Calculations on a (100)-oriented surface of Ba4BiI5 (space group Immm, orthorhombic) (5.2 Å film) with BEEF-vdW yield a computed minimum direct band gap of 1.246 eV.

With HSE12s+SOC, we obtain for ordered In0.8Ga0.2P0.8Sb0.2 (space group Imm2, orthorhombic) a computed minimum direct band gap of 0.637 eV.

Calculations on a (110)-oriented surface of MgCd2Te3 (space group Cmc21, orthorhombic) (13.5 Å film) with sX-LDA yield a computed minimum direct band gap of 2.152 eV.

Calculations on a (100)-oriented surface of BeZn2Te3 (space group Imm2, orthorhombic) (4.2 Å film) with HSE12 yield a computed minimum direct band gap of 3.610 eV.

Calculations on a (10-11) thin film of silicon(IV) oxide (about 14 Å thick, with S for the outermost O) with HISS yield a computed minimum direct band gap of 2.897 eV.

Calculations on the (010) surface of Cd5S3Se2 (space group Imm2) (10.5 Å film) with HISS yield a computed minimum direct band gap of 2.688 eV.

With HSE12, we obtain for a (001)-oriented surface of Rb2Te5 (space group C2/m, monoclinic) (15.3 Å film) a computed minimum direct band gap of 1.118 eV.

Calculations on CsSnSb (space group P63mc, hexagonal) with HSE12s yield a computed minimum direct band gap of 0.560 eV.